DFT results

## platinum dioxide (PtO2) (R-3m)
r²SCAN+rVV10 results
minimum platinum–oxygen bond distance d_min: 2.03 Å

## ZrCuSn (P63mc)
r2SCAN meta-GGA results
minimum copper–tin bond distance d_min: 2.61 Å
minimum zirconium–copper bond distance d_min: 2.85 Å

## ReTeSCl4 (I-4)
r²SCAN+rVV10 results
minimum rhenium–sulfur bond distance d_min: 2.31 Å
minimum tellurium–chlorine bond distance d_min: 2.35 Å
minimum rhenium–chlorine bond distance d_min: 2.45 Å

## Sr2MnO3S (P4/nmm)
r2SCAN meta-GGA results
minimum manganese–oxygen bond distance d_min: 1.88 Å
minimum manganese–sulfur bond distance d_min: 2.48 Å
minimum strontium–oxygen bond distance d_min: 2.48 Å

## Rb2Zr(AsO4)2 (P-3)
r2SCAN meta-GGA results
minimum arsenic–oxygen bond distance d_min: 1.66 Å
minimum zirconium–oxygen bond distance d_min: 2.09 Å
minimum rubidium–oxygen bond distance d_min: 2.78 Å

## K3NbSe4 (Pnma)
r²SCAN+rVV10 results
minimum niobium–selenium bond distance d_min: 2.39 Å
minimum potassium–selenium bond distance d_min: 3.20 Å

## K2OsCOBr5 (Pnma)
r²SCAN+rVV10 results
minimum carbon–oxygen bond distance d_min: 1.15 Å
minimum osmium–carbon bond distance d_min: 1.82 Å
minimum osmium–bromine bond distance d_min: 2.50 Å
minimum potassium–bromine bond distance d_min: 3.42 Å

## Sc6ZnP2Se3 (C2/m)
r2SCAN meta-GGA results
minimum scandium–phosphorus bond distance d_min: 2.61 Å
minimum scandium–zinc bond distance d_min: 2.68 Å
minimum scandium–selenium bond distance d_min: 2.71 Å

## VPd3 (I4/mmm)
r2SCAN meta-GGA results
minimum vanadium–palladium bond distance d_min: 2.71 Å
smallest palladium–palladium separation d_min: 2.73 Å

## K4Mo5O15(SeO3)2·2H2O (C2)
r2SCAN meta-GGA results
minimum hydrogen–oxygen bond distance d_min: 0.97 Å
minimum selenium–oxygen bond distance d_min: 1.67 Å
minimum molybdenum–oxygen bond distance d_min: 1.71 Å
minimum potassium–oxygen bond distance d_min: 2.66 Å

## RbLi2PuCl6 (R-3)
r²SCAN+rVV10 results
minimum lithium–chlorine bond distance d_min: 2.53 Å
minimum plutonium–chlorine bond distance d_min: 2.72 Å
minimum rubidium–chlorine bond distance d_min: 3.26 Å

## CaFeRh (Imma)
r2SCAN meta-GGA results
smallest iron–iron separation d_min: 2.58 Å
minimum iron–rhodium bond distance d_min: 2.63 Å
minimum calcium–iron bond distance d_min: 3.02 Å